1. Pt4Cu5 (I4/mmm), (100) surface, 15.8 Å film: MEAM (force field) γ_surf 1.7 J m-2